Relaxed structures from a DFT study of interstitial Zn at the Sb core of the 30° Shockley partial in AlSb (F-43m)

They can include metastable forms and reference structures, such as a clean host or a free molecule. Learned potentials proposed many of the starting structures, and made any amorphous part.

The defect in the dipole's cell (Al288Sb288Zn), relaxed in r2SCAN:
577
Lattice="23.3494 -21.4254 1.0394 22.1577 21.4254 -0.9375 0 0 17.4789" pbc="T T T"
Sb 13.616 10.249 -0.398
Al 16.159 11.131 -0.261
Al 31.301 11.157 -0.33
Sb 18.734 6.683 -0.21
Sb 26.317 6.673 -0.178
Al 21.264 7.564 -0.175
Al 28.831 7.561 -0.238
Sb 21.236 10.24 -0.189
Sb 28.798 10.236 -0.242
Al 23.762 11.127 -0.184
Sb 16.185 13.812 -0.232
Al 18.725 14.697 -0.154
Al 26.288 14.696 -0.18
Sb 23.877 3.108 -0.091
Al 18.803 4.009 -0.137
Al 26.391 3.999 -0.118
Sb 23.767 13.805 -0.146
Sb 18.791 17.373 -0.061
Sb 26.326 17.376 -0.097
Al 24.009 0.436 0.04
Al 16.485 0.454 0.048
Al 21.329 18.28 -0.034
Sb 13.99 -0.468 0.133
Zn 10.136 -0.685 0.186
Al 14.117 -3.144 0.291
Al 29.274 -3.118 0.254
Sb 31.916 -7.563 0.423
Sb 34.467 -3.911 0.417
Al 11.653 -6.753 0.484
Al 34.447 -6.614 0.525
Sb 11.634 -4.084 0.485
Sb 9.134 -7.608 0.643
Al 6.684 -3.149 0.781
Al 37.026 -3.066 0.912
Sb 6.845 -0.45 0.937
Al 4.34 0.474 1.011
Sb 44.884 -0.465 1.176
Al 42.389 0.448 1.238
Sb 4.622 3.137 1.316
Sb 37.192 -0.406 1.369
Al 7.184 4.009 1.394
Sb 7.246 6.689 1.493
Al 37.58 4.078 1.617
Sb 37.623 6.74 1.655
Al 9.797 7.545 1.701
Sb 12.434 3.072 1.844
Sb 35.073 3.259 1.809
Al 32.59 7.626 1.803
Sb 32.57 10.288 1.829
Al 12.348 11.172 1.762
Sb 14.913 6.68 1.873
Sb 30.098 6.683 1.938
Sb 17.434 10.246 1.937
Al 14.969 4.002 1.96
Al 30.163 4.005 2.004
Sb 22.531 6.671 2.018
Al 17.452 7.568 1.961
Al 25.052 7.556 2.007
Sb 25.016 10.23 1.997
Al 19.968 11.13 1.993
Al 27.534 11.114 1.953
Sb 19.984 13.808 2.032
Sb 27.522 13.786 1.992
Al 22.513 14.7 2.049
Sb 32.743 -0.454 2.118
Sb 20.08 3.114 2.069
Sb 27.658 3.108 2.069
Al 22.603 3.998 2.081
Sb 22.57 17.378 2.141
Al 25.096 18.287 2.116
Sb 25.309 -0.459 2.219
Al 20.229 0.444 2.23
Al 27.819 0.436 2.181
Sb 17.715 -0.448 2.268
Al 12.802 0.457 2.345
Sb 20.4 -18.297 2.397
Al 22.92 -17.39 2.361
Sb 22.994 -14.715 2.443
Al 22.995 -6.688 2.449
Sb 22.934 -4.015 2.374
Al 17.869 -3.12 2.396
Al 25.456 -3.129 2.381
Al 17.975 -13.805 2.505
Al 25.52 -13.821 2.455
Sb 17.981 -11.134 2.531
Sb 25.55 -11.145 2.484
Al 28.082 -10.261 2.532
Al 20.497 -10.248 2.484
Sb 20.475 -7.575 2.464
Sb 28.077 -7.584 2.501
Al 15.418 -6.697 2.541
Sb 15.364 -4.022 2.485
Sb 30.568 -4.013 2.48
Al 33.094 -3.077 2.532
Al 30.609 -6.69 2.582
Al 35.054 0.72 2.618
Sb 33.171 -11.183 2.69
Al 12.93 -10.26 2.656
Sb 12.906 -7.588 2.675
Sb 35.719 -7.557 2.742
Al 10.4 -3.297 2.743
Sb 10.419 -0.645 2.691
Al 7.874 -6.757 2.855
Sb 7.88 -4.094 2.938
Al 38.268 -6.701 2.981
Sb 38.326 -4.022 3.071
Al 40.888 -3.145 3.171
Sb 3.124 -0.454 3.209
Al 8.071 0.494 3.183
Al 0.615 0.455 3.284
Sb 41.146 -0.476 3.402
Al 38.65 0.397 3.506
Sb 8.476 3.12 3.594
Sb 38.804 3.098 3.75
Sb 11.074 6.619 3.923
Al 36.366 7.62 3.852
Al 11.07 3.916 3.958
Al 33.871 4.182 4.004
Sb 33.831 6.822 3.994
Al 13.611 7.553 4.033
Sb 13.615 10.249 3.973
Al 31.311 11.135 4.04
Al 28.836 7.566 4.129
Sb 28.799 10.237 4.128
Al 16.155 11.136 4.11
Sb 16.177 13.82 4.141
Sb 16.267 3.11 4.182
Sb 31.429 3.108 4.175
Al 18.799 4.004 4.236
Al 26.391 3.996 4.248
Sb 18.73 6.677 4.161
Sb 26.322 6.671 4.189
Al 21.261 7.561 4.196
Sb 21.234 10.236 4.18
Al 23.759 11.124 4.186
Sb 23.765 13.801 4.225
Al 18.718 14.7 4.219
Al 26.286 14.693 4.194
Al 31.525 0.411 4.328
Sb 23.88 3.107 4.274
Sb 18.776 17.377 4.319
Sb 26.329 17.373 4.28
Al 21.313 18.283 4.338
Sb 21.534 -0.453 4.406
Sb 29.026 -0.462 4.409
Al 24.04 0.437 4.39
Sb 24.17 -18.291 4.537
Al 21.662 -3.124 4.547
Al 16.467 0.448 4.463
Al 19.146 -17.401 4.598
Al 26.706 -17.388 4.551
Sb 26.785 -14.711 4.639
Al 21.733 -13.823 4.635
Sb 24.264 -7.581 4.641
Al 19.21 -6.689 4.647
Sb 19.15 -4.017 4.575
Sb 26.737 -4.025 4.587
Al 29.261 -3.124 4.63
Sb 13.962 -0.469 4.593
Sb 19.216 -14.721 4.672
Al 29.325 -13.827 4.71
Sb 21.755 -11.146 4.664
Sb 29.363 -11.144 4.73
Al 16.721 -10.252 4.724
Al 24.278 -10.256 4.664
Sb 16.697 -7.582 4.709
Al 26.793 -6.698 4.671
Al 14.115 -3.146 4.683
Sb 14.21 -11.146 4.81
Al 31.903 -10.254 4.85
Sb 31.919 -7.559 4.791
Sb 34.484 -3.909 4.781
Al 11.651 -6.744 4.897
Al 34.453 -6.614 4.891
Sb 11.632 -4.071 4.948
Sb 9.138 -7.624 5.019
Al 6.69 -3.156 5.163
Al 35.111 0.72 5.232
Al 37.065 -3.1 5.259
Sb 6.869 -0.471 5.35
Al 4.375 0.467 5.416
Sb 44.836 -0.459 5.549
Al 42.332 0.448 5.632
Sb 37.423 -0.474 5.715
Sb 4.624 3.137 5.693
Al 7.178 4.023 5.773
Sb 7.243 6.7 5.867
Al 37.606 4.081 5.95
Sb 37.631 6.741 6.013
Sb 35.116 3.236 6.132
Al 9.795 7.552 6.071
Al 12.346 11.175 6.132
Sb 12.4 3.039 6.221
Sb 14.901 6.66 6.244
Al 32.583 7.626 6.209
Sb 32.57 10.283 6.217
Al 14.948 3.975 6.331
Al 30.152 4.006 6.341
Sb 30.091 6.682 6.308
Al 17.441 7.556 6.33
Sb 17.428 10.235 6.303
Al 27.534 11.109 6.325
Sb 20.093 3.115 6.435
Sb 27.649 3.107 6.439
Sb 22.535 6.673 6.385
Al 25.055 7.555 6.374
Sb 25.016 10.228 6.366
Al 19.964 11.122 6.362
Sb 19.981 13.799 6.398
Sb 27.519 13.779 6.366
Al 22.507 14.695 6.417
Sb 32.961 -0.393 6.473
Al 22.612 4 6.45
Sb 22.56 17.371 6.505
Al 25.081 18.284 6.481
Sb 17.8 -0.46 6.608
Sb 25.279 -0.464 6.603
Al 20.29 0.448 6.583
Al 27.777 0.434 6.579
Al 22.91 -17.39 6.733
Sb 22.932 -4.018 6.745
Sb 20.386 -18.297 6.77
Sb 22.989 -14.714 6.813
Al 25.517 -13.817 6.824
Sb 20.474 -7.576 6.834
Al 22.994 -6.69 6.819
Sb 15.401 -4.047 6.842
Sb 30.593 -3.99 6.845
Al 17.898 -3.133 6.761
Al 25.452 -3.132 6.752
Al 12.671 0.417 6.799
Al 17.98 -13.804 6.869
Sb 17.982 -11.134 6.9
Sb 25.55 -11.14 6.853
Al 28.085 -10.254 6.905
Al 20.498 -10.248 6.853
Sb 28.085 -7.574 6.871
Al 15.44 -6.719 6.905
Al 30.621 -6.673 6.95
Al 33.124 -3.042 6.889
Al 12.947 -10.316 7.016
Sb 12.947 -7.663 7.019
Sb 33.169 -11.178 7.061
Sb 35.714 -7.553 7.114
Al 7.872 -6.77 7.226
Al 10.38 -3.288 7.205
Sb 7.867 -4.109 7.325
Al 38.26 -6.696 7.362
Sb 38.305 -4.015 7.467
Al 40.864 -3.133 7.55
Sb 3.081 -0.456 7.56
Al 0.595 0.462 7.632
Al 7.998 0.483 7.607
Sb 10.372 -0.67 7.826
Sb 41.051 -0.455 7.81
Al 38.547 0.477 7.958
Sb 8.461 3.115 7.968
Sb 38.783 3.152 8.134
Al 36.372 7.593 8.225
Al 11.058 3.924 8.328
Al 33.868 4.053 8.348
Sb 11.068 6.624 8.292
Sb 13.613 10.248 8.341
Sb 33.856 6.723 8.354
Al 13.608 7.554 8.4
Al 31.299 11.137 8.412
Sb 16.284 3.111 8.543
Sb 31.392 3.132 8.534
Sb 18.735 6.683 8.528
Al 28.831 7.553 8.502
Sb 21.233 10.237 8.55
Sb 28.795 10.225 8.498
Al 16.156 11.13 8.478
Sb 16.181 13.811 8.506
Al 31.607 0.469 8.616
Sb 23.881 3.106 8.647
Al 18.809 4.01 8.599
Al 26.394 3.997 8.621
Sb 26.316 6.669 8.561
Al 21.265 7.563 8.564
Al 23.758 11.122 8.555
Sb 23.757 13.798 8.595
Al 18.719 14.696 8.584
Al 26.275 14.688 8.563
Sb 26.3 17.364 8.649
Sb 29.099 -0.452 8.746
Sb 18.78 17.371 8.676
Al 21.314 18.28 8.704
Sb 21.526 -0.455 8.794
Al 24.028 0.435 8.777
Al 16.583 0.454 8.782
Sb 24.166 -18.287 8.905
Al 26.701 -17.381 8.92
Al 21.666 -3.126 8.921
Sb 14.126 -0.496 8.865
Al 19.143 -17.392 8.974
Sb 19.212 -14.713 9.045
Sb 26.782 -14.706 9.008
Al 21.731 -13.819 9.006
Sb 21.755 -11.142 9.035
Al 24.279 -10.252 9.034
Sb 24.267 -7.576 9.011
Al 19.211 -6.696 9.021
Al 26.797 -6.692 9.04
Sb 19.157 -4.023 8.952
Sb 26.744 -4.016 8.955
Al 14.152 -3.178 9.034
Al 29.273 -3.119 8.993
Al 29.323 -13.829 9.087
Sb 29.361 -11.146 9.103
Al 16.718 -10.266 9.097
Sb 16.7 -7.594 9.086
Sb 14.209 -11.17 9.191
Al 31.901 -10.254 9.22
Sb 31.914 -7.559 9.163
Al 11.692 -6.879 9.235
Sb 34.466 -3.908 9.156
Al 34.447 -6.612 9.264
Sb 11.721 -4.248 9.251
Sb 9.14 -7.633 9.387
Al 6.647 -3.151 9.526
Al 37.027 -3.064 9.65
Sb 6.691 -0.46 9.713
Al 4.239 0.489 9.793
Sb 44.854 -0.463 9.903
Al 42.367 0.452 9.97
Sb 37.196 -0.404 10.106
Sb 4.606 3.144 10.067
Al 7.179 4.004 10.153
Sb 7.24 6.686 10.244
Al 37.58 4.077 10.359
Sb 37.623 6.738 10.402
Al 9.792 7.548 10.443
Al 32.589 7.614 10.544
Al 12.346 11.173 10.501
Sb 12.448 3.071 10.563
Sb 35.073 3.258 10.55
Sb 14.917 6.681 10.607
Sb 32.573 10.273 10.57
Al 14.978 4.003 10.691
Al 30.162 4 10.745
Sb 30.097 6.676 10.679
Al 17.453 7.569 10.699
Al 25.055 7.558 10.746
Sb 17.432 10.245 10.675
Sb 25.018 10.231 10.735
Al 19.966 11.128 10.732
Al 27.536 11.114 10.691
Sb 27.527 13.785 10.728
Sb 10.441 -0.681 10.777
Sb 20.09 3.116 10.805
Sb 27.657 3.106 10.81
Al 22.61 4.001 10.819
Sb 22.534 6.674 10.756
Sb 19.976 13.805 10.771
Al 22.503 14.695 10.789
Sb 32.743 -0.453 10.86
Al 27.819 0.434 10.924
Sb 22.547 17.371 10.88
Al 25.066 18.281 10.852
Sb 17.785 -0.457 11
Sb 25.309 -0.459 10.966
Al 12.835 0.443 10.98
Al 20.277 0.449 10.97
Sb 20.391 -18.295 11.137
Al 22.909 -17.385 11.101
Sb 22.937 -4.015 11.119
Al 17.902 -3.13 11.133
Al 25.458 -3.129 11.122
Sb 22.988 -14.71 11.182
Al 17.975 -13.807 11.247
Al 25.514 -13.816 11.195
Sb 25.546 -11.141 11.224
Al 20.497 -10.249 11.225
Sb 20.477 -7.576 11.209
Sb 28.075 -7.581 11.242
Al 22.996 -6.689 11.191
Sb 15.407 -4.048 11.219
Sb 30.567 -4.011 11.221
Sb 17.981 -11.136 11.276
Al 28.08 -10.258 11.276
Al 15.44 -6.721 11.278
Al 30.608 -6.688 11.323
Al 33.093 -3.077 11.272
Sb 33.168 -11.18 11.431
Al 12.951 -10.325 11.4
Sb 12.952 -7.673 11.416
Al 10.416 -3.304 11.367
Al 35.057 0.719 11.358
Sb 35.717 -7.556 11.481
Al 7.88 -6.754 11.586
Al 38.266 -6.701 11.721
Sb 7.891 -4.088 11.66
Sb 38.323 -4.022 11.811
Al 8.149 0.434 11.797
Al 40.884 -3.144 11.912
Sb 3.014 -0.46 11.951
Al 0.538 0.465 12.027
Sb 41.143 -0.475 12.145
Al 38.648 0.397 12.249
Sb 8.511 3.067 12.318
Sb 38.801 3.098 12.494
Al 36.369 7.615 12.607
Al 11.09 3.912 12.683
Al 33.871 4.18 12.746
Sb 11.079 6.616 12.655
Sb 33.832 6.82 12.738
Sb 13.615 10.25 12.711
Al 13.615 7.556 12.767
Al 16.156 11.138 12.849
Al 31.311 11.134 12.775
Sb 16.278 3.117 12.912
Sb 31.429 3.107 12.917
Sb 18.735 6.681 12.898
Sb 26.322 6.671 12.929
Al 21.264 7.563 12.934
Al 28.836 7.565 12.868
Sb 21.235 10.238 12.918
Sb 28.8 10.236 12.866
Al 23.76 11.125 12.924
Sb 16.175 13.821 12.881
Al 26.284 14.692 12.925
Sb 23.879 3.108 13.016
Al 18.807 4.008 12.971
Al 26.391 3.997 12.989
Sb 23.764 13.801 12.961
Al 18.716 14.699 12.96
Sb 26.322 17.37 13.004
Al 24.041 0.438 13.141
Al 31.525 0.411 13.07
Al 16.497 0.453 13.147
Sb 18.771 17.376 13.061
Al 21.307 18.282 13.083
Sb 14.007 -0.475 13.222
Sb 21.534 -0.452 13.166
Sb 29.026 -0.461 13.153
Sb 24.154 -18.286 13.278
Al 19.142 -17.399 13.341
Al 26.691 -17.378 13.293
Sb 19.155 -4.016 13.328
Sb 26.736 -4.023 13.331
Al 21.665 -3.123 13.293
Sb 19.214 -14.72 13.416
Sb 26.777 -14.704 13.381
Al 21.73 -13.821 13.377
Sb 21.753 -11.145 13.408
Al 24.276 -10.254 13.406
Sb 24.263 -7.579 13.385
Al 19.213 -6.689 13.394
Al 26.791 -6.696 13.413
Al 14.136 -3.151 13.388
Al 29.261 -3.123 13.372
Al 29.321 -13.828 13.456
Sb 29.361 -11.145 13.472
Al 16.722 -10.253 13.471
Sb 16.701 -7.583 13.462
Sb 31.919 -7.56 13.532
Sb 34.484 -3.909 13.521
Sb 14.215 -11.153 13.577
Al 31.902 -10.255 13.591
Al 11.666 -6.781 13.584
Al 34.453 -6.614 13.631
Sb 11.665 -4.117 13.567
Sb 9.142 -7.625 13.748
Al 6.677 -3.152 13.876
Al 37.065 -3.101 14.001
Sb 6.792 -0.456 13.97
Al 35.115 0.719 13.974
Al 4.312 0.478 14.1
Sb 44.816 -0.461 14.311
Al 42.318 0.448 14.385
Sb 4.623 3.137 14.422
Sb 37.426 -0.475 14.459
Al 7.196 3.989 14.488
Sb 7.25 6.674 14.599
Al 37.606 4.081 14.697
Sb 37.631 6.742 14.767
Al 9.799 7.541 14.805
Sb 12.443 3.071 14.942
Sb 35.117 3.235 14.874
Al 32.583 7.633 14.949
Al 12.346 11.172 14.871
Sb 14.915 6.68 14.979
Sb 30.092 6.686 15.048
Sb 17.435 10.245 15.043
Sb 32.569 10.293 14.957
Sb 10.32 -0.631 15.113
Al 14.974 4.002 15.065
Al 30.152 4.01 15.082
Sb 22.534 6.673 15.126
Al 17.453 7.568 15.068
Al 25.056 7.558 15.114
Sb 25.019 10.231 15.105
Al 19.969 11.127 15.101
Al 27.537 11.115 15.061
Sb 19.986 13.803 15.138
Sb 27.524 13.788 15.097
Sb 32.963 -0.393 15.213
Sb 20.087 3.116 15.176
Sb 27.649 3.109 15.18
Al 22.609 4 15.191
Al 22.513 14.697 15.156
Sb 22.57 17.374 15.243
Al 25.093 18.283 15.214
Al 20.253 0.447 15.33
Al 27.776 0.436 15.322
Sb 25.277 -0.462 15.352
Sb 17.747 -0.449 15.355
Al 12.749 0.439 15.39
Sb 20.382 -18.297 15.512
Al 22.904 -17.388 15.476
Sb 22.93 -4.016 15.492
Al 17.882 -3.121 15.501
Al 25.45 -3.131 15.496
Sb 22.987 -14.712 15.555
Al 17.98 -13.802 15.615
Al 25.514 -13.815 15.567
Sb 17.982 -11.131 15.648
Sb 25.55 -11.138 15.594
Al 28.084 -10.252 15.644
Al 20.497 -10.246 15.598
Sb 20.473 -7.574 15.582
Sb 28.086 -7.573 15.611
Al 15.427 -6.701 15.646
Al 22.992 -6.689 15.563
Sb 15.379 -4.027 15.584
Sb 30.594 -3.99 15.585
Al 33.125 -3.042 15.63
Al 30.621 -6.673 15.69
Sb 33.17 -11.187 15.799
Al 12.938 -10.279 15.766
Sb 12.924 -7.614 15.769
Al 10.384 -3.25 15.752
Sb 35.714 -7.556 15.854
Al 7.877 -6.753 15.952
Sb 7.879 -4.086 16.032
Al 38.26 -6.698 16.103
Sb 38.306 -4.017 16.209
Al 8.042 0.495 16.168
Al 40.865 -3.135 16.295
Sb 3.106 -0.458 16.292
Al 0.613 0.459 16.377
Sb 41.052 -0.458 16.565
Al 38.548 0.474 16.706
Sb 8.492 3.102 16.694
Sb 38.786 3.148 16.877
Sb 11.076 6.618 17.029
Al 36.366 7.614 16.969
Al 11.087 3.916 17.058
Al 33.869 4.059 17.088
Sb 33.856 6.73 17.094
Al 13.614 7.555 17.139
Sb 16.274 3.118 17.286
Sb 31.394 3.135 17.274
Al 31.609 0.472 17.355
Sb 21.499 -0.452 17.538
Sb 29.102 -0.451 17.485
Sb 24.172 -18.29 17.641
Al 19.144 -17.393 17.717
Al 26.708 -17.384 17.652
Sb 26.785 -14.709 17.746
Al 21.732 -13.82 17.749
Sb 19.137 -4.012 17.696
Sb 26.746 -4.016 17.696
Al 21.651 -3.123 17.663
Sb 19.215 -14.715 17.787
Al 29.328 -13.835 17.814
Sb 29.364 -11.151 17.837
Sb 21.757 -11.144 17.777
Al 16.711 -10.251 17.839
Al 24.28 -10.252 17.776
Sb 16.685 -7.578 17.83
Sb 24.269 -7.577 17.752
Al 19.2 -6.687 17.763
Al 26.798 -6.691 17.78
Sb 14.198 -11.141 17.939
Al 31.903 -10.258 17.958
